Compound & Symmetry & Case & Method & Remark & Result \\
\hline
aqueous cleavage of the Si-N bond of Si(OSi(OH)3)(OH)2-NHSiH3 (a cluster model of nitride with silica on it) by H3PO4 with H3O⁺ & - & microsolvated by 3 additional H2O, c(preassociated etchant) = 1 mol/L, associative path & ωB97M-V/SMD//B3LYP-D4 & this method missed its lab check; the change with temperature is unreliable; ωB97M-V's Si-N barriers are far below those from measured etch rates & effective activation Gibbs energy at 80 °C (maximum rise above the lowest preceding minimum, reactants included) 40.3 kJ/mol; decadic logarithm of the Eyring–Polanyi rate per bond in s⁻¹ at 80 °C with the pre-formed etchant complex at 1 mol dm⁻³ 6.9; effective activation Gibbs energy at 160 °C (maximum rise above the lowest preceding minimum, reactants included) 61.3 kJ/mol; decadic logarithm of the Eyring–Polanyi rate per bond in s⁻¹ at 160 °C with the pre-formed etchant complex at 1 mol dm⁻³ 5.6 \\
the transition state of the gas-phase protolysis Ir(acac)(cod) + (CH3)2NNH2 → Ir(CH3N(CH3)NH)(cod) + Hacac & - & singlet path; Hacac: acetylacetone (enol), acac: acetylacetonate, cod: 1,5-cyclooctadiene & ωB97X-D3(BJ) & - & unsigned imaginary frequency ν$_{i}$ 141 cm^-1; Hirshfeld group charge Q of the atoms originating from the first reactant 0.06 e \\
cubic MgO & Fm$\bar{3}$m & point defect Co$_{\mathrm{Mg}}$, charge +2, spin 1/2, about D3d symmetry, nucleus: O with 1 Co at 1.92 Å and 5 Mg at 2.13 to 2.36 Å, 1.92 Å from the atom with the most spin, mean of 6 alike & r²SCAN on HSE06 geometries & - & ¹⁷O quadrupole coupling constant -6.12 MHz; site spin magnetisation (Voronoi-cell integration) 0.002 electrons \\
bare α-quartz SiO2(0001), closed by siloxane bridges & - & etch step (*O)SiF3 + Cl2(g) → *OCl + SiClF3(g) (Cl2 breaking the last Si-O back bond; once the site has reacted with 3 HF), 1.44 nm² cell & transition-state theory on HSE06-D3(BJ)//r²SCAN+rVV10 with a ωB97M-V cluster correction & r2SCAN+rVV10 missed its lab check on barriers; a lower path may exist & base-10 logarithm of the reaction rate in s⁻¹ per unoccupied site, starting from the gaseous reactant at 1 Torr and 25 °C -52.3; base-10 logarithm of the reaction rate in s⁻¹ per unoccupied site, starting from the gaseous reactant at 1 Torr and 250 °C -29.0; base-10 logarithm of the reaction rate in s⁻¹ per unoccupied site, starting from the gaseous reactant at 1 Torr and 600 °C -16.5; decadic logarithm of the barrier-crossing rate constant in s⁻¹ from the adsorbed state at 25 °C -46.3; decadic logarithm of the barrier-crossing rate constant in s⁻¹ from the adsorbed state at 250 °C -21.6 \\